| compound | system | functional | remark | result |
|---|---|---|---|---|
| surface reaction RhCl(CO)2(ads) → RhCl(CO)(ads) + CO(ads) on NH-covered Rh(111) (6.0 NH per nm²) | 1.01 nm² cell | harmonic transition-state theory on rev-vdW-DF2 | this method missed its lab check on clean surfaces' barriers; the layer rearranges into a higher form than its reference, and a lower one may exist; may be too fast, as any rise to the separated fragments isn't counted | log10 of the forward rate constant in s⁻¹ (200 °C) 8.7; log10 of the forward rate constant in s⁻¹ (300 °C) 9.4; log10 of the forward rate constant in s⁻¹ (400 °C) 10.0; log10 of the reaction probability per collision from the gas (300 °C, if the layer doesn't block it) 0.0 |
| Ru(acac)3(ad) → Ru(acac)2(ad) + acac(ad) at the ruthenium (10-15) surface | acac: acetylacetonate | harmonic transition-state theory on rev-vdW-DF2 | this method missed its lab check on barriers; the barrier may be too low, as DFT didn't follow the whole path; the barrier may be far too high, as the path may not begin at the reactant's lowest pose | log10 of the forward rate constant in s⁻¹ (200 °C) 6.6; log10 of the forward rate constant in s⁻¹ (300 °C) 7.7; log10 of the forward rate constant in s⁻¹ (400 °C) 8.5; log10 of the backward rate constant in s⁻¹ (300 °C, per site at unit coverages) -8.0; log10 of the reaction probability per collision from the gas (300 °C) 0.0 |
| reaction cyclo[CH2CH2CHCHCH]* → CpH* + H* on Ni-terminated δ-Ni2Si(100) (axes b < a < c) | - | harmonic transition-state theory on rev-vdW-DF2 | this method missed its lab check on barriers | log10 of the forward rate constant in s⁻¹ (200 °C) 12.0; log10 of the forward rate constant in s⁻¹ (300 °C) 12.1; log10 of the forward rate constant in s⁻¹ (400 °C) 12.2; log10 of the backward rate constant in s⁻¹ (300 °C, per site at unit coverages) 8.6 |
| the reaction Si3H8* → SiH3SiHSiH3* + H* on Si-terminated tetragonal WSi2(112) | - | harmonic transition-state theory on optB88-vdW//rev-vdW-DF2 | the same calculation in rev-vdW-DF2 missed its lab check on barriers | log10 of the forward rate constant in s⁻¹ (200 °C) 8.6; log10 of the forward rate constant in s⁻¹ (300 °C) 9.2; log10 of the forward rate constant in s⁻¹ (400 °C) 9.6; log10 of the backward rate constant in s⁻¹ (300 °C, per site at unit coverages) -1.7; log10 of the reaction probability per collision from the gas (300 °C) -2.0 |
| the reaction MoO2Cl2* → MoOCl2* + O* on Mo(110) precovered with 5.3 Cl per nm² | 1.12 nm² cell | harmonic transition-state theory on RPBE//rev-vdW-DF2 | the layer rearranges into a higher form than its reference, and a lower one may exist; an adsorbed state may be short-lived; it may split as it lands; may be too fast, as any rise to the separated fragments isn't counted | log10 of the forward rate constant in s⁻¹ (200 °C) 11.5; log10 of the forward rate constant in s⁻¹ (300 °C) 11.7; log10 of the forward rate constant in s⁻¹ (400 °C) 11.8 |
| reaction Ir(EtCp)(chd)* + O* → Ir(EtCp)* + cyclo[CH(O)CHCH2CH2CHCH]* on Ir(111) | chd: 1,3-cyclohexadiene | harmonic transition-state theory on rev-vdW-DF2 | this method missed its lab check on barriers; the path may rise further; only an estimate, as no saddle converged | log10 of the forward rate constant in s⁻¹ (200 °C, per site at unit coverages) 1.9; log10 of the forward rate constant in s⁻¹ (300 °C, per site at unit coverages) 4.0; log10 of the forward rate constant in s⁻¹ (400 °C, per site at unit coverages) 5.5; log10 of the backward rate constant in s⁻¹ (300 °C, per site at unit coverages) -17.6 |
| loss of one F atom from adsorbed AlClF2 to the surface, forming AlClF* and F*, on Al-terminated RuAl(100) | - | harmonic transition-state theory on rev-vdW-DF2 | this method missed its lab check on barriers | log10 of the forward rate constant in s⁻¹ (200 °C) 1.2; log10 of the forward rate constant in s⁻¹ (300 °C) 3.3; log10 of the forward rate constant in s⁻¹ (400 °C) 4.8; log10 of the backward rate constant in s⁻¹ (300 °C, per site at unit coverages) 8.7; log10 of the reaction probability per collision from the gas (300 °C) 0.0 |
| reaction MoCl4* + SiCl3* → MoCl3* + SiCl4* on Si-terminated hexagonal MoSi2(10-11) | - | harmonic transition-state theory on rev-vdW-DF2 | this method missed its lab check on barriers; the surface itself rearranges; only an estimate, as no saddle converged; further bonds break past the saddle | log10 of the forward rate constant in s⁻¹ (200 °C, per site at unit coverages) 9.1; log10 of the forward rate constant in s⁻¹ (300 °C, per site at unit coverages) 9.7; log10 of the forward rate constant in s⁻¹ (400 °C, per site at unit coverages) 10.1; log10 of the backward rate constant in s⁻¹ (300 °C, per site at unit coverages) 7.4 |
| surface reaction SiClN(C(CH3)(NCH3))(CH3)(ads) → Me-amd(ads) + SiCl(ads) on RuSi(110) (CsCl structure type, Ru/Si termination) | Me-amd: N,N'-dimethylacetamidinate | harmonic transition-state theory on r2SCAN+rVV10//rev-vdW-DF2 | the same calculation in rev-vdW-DF2 missed its lab check on barriers | log10 of the forward rate constant in s⁻¹ (200 °C) 7.7; log10 of the forward rate constant in s⁻¹ (300 °C) 8.5; log10 of the forward rate constant in s⁻¹ (400 °C) 9.1; log10 of the backward rate constant in s⁻¹ (300 °C, per site at unit coverages) 9.9 |
| the reaction SiBrCl* → SiBr* + Cl* on Si/Ti-terminated C54-TiSi2(131) (axes a < b < c) | - | harmonic transition-state theory on r2SCAN+rVV10//rev-vdW-DF2 | the same calculation in rev-vdW-DF2 missed its lab check on barriers | log10 of the forward rate constant in s⁻¹ (200 °C) 9.0; log10 of the forward rate constant in s⁻¹ (300 °C) 9.9; log10 of the forward rate constant in s⁻¹ (400 °C) 10.6 |
| reaction cyclo[CCCHCHCH]* → CCHCHCHC* on Si-terminated ZrSi2(021) (axes c < a < b) | - | harmonic transition-state theory on r2SCAN+rVV10//rev-vdW-DF2 | the same calculation in rev-vdW-DF2 missed its lab check on barriers; the saddle has no imaginary mode on a rigid slab | log10 of the forward rate constant in s⁻¹ (200 °C) 0.3; log10 of the forward rate constant in s⁻¹ (300 °C) 2.5; log10 of the forward rate constant in s⁻¹ (400 °C) 4.1; log10 of the backward rate constant in s⁻¹ (300 °C) 9.0 |
| cyclo[CH(SiCl)CHCHCHCH](ads) → C5H5(ads) + SiCl(ads) over Si-terminated CoSi2 (111) | - | harmonic transition-state theory on r2SCAN+rVV10//rev-vdW-DF2 | the same calculation in rev-vdW-DF2 missed its lab check on barriers | log10 of the forward rate constant in s⁻¹ (200 °C) 5.1; log10 of the forward rate constant in s⁻¹ (300 °C) 6.6; log10 of the forward rate constant in s⁻¹ (400 °C) 7.7; log10 of the backward rate constant in s⁻¹ (300 °C, per site at unit coverages) 2.8 |